First-principles data

r²SCAN+rVV10 run on low-cristobalite SiO2(101) (single-silanol coverage: 4.9 nm⁻²), band of the torsion of OH bonded to Si (mixed with the Mo-C stretch of C bonded to Mo and O; one mode per cell) at the reacting site after the step Mo(CO)6 → Mo(CO)5* + CO, A_cell = 1.6 nm² (remark: not checked against measurements; the product may have lower forms; less sure, as it couples to atoms that were held) finished: infrared intensity (per cell, field normal to the surface) = 0.2 km/mol
r²SCAN+rVV10 run on Si(110) covered with hydrogen except at the reacting site, band of the symmetric B-Cl stretch of Cl bonded to B (mixed with the Si-B stretch of B bonded to two Cl and Si; the higher in wavenumber of 2 such; one mode per cell) at the reacting site after the step BCl3(g) → BCl2* + Cl* (at two bonded surface atoms (bare Si and bare Si)), A_cell = 1.3 nm² (remark: not checked against measurements; the product may have lower forms) finished: infrared intensity (per cell, field normal to the surface) = 53 km/mol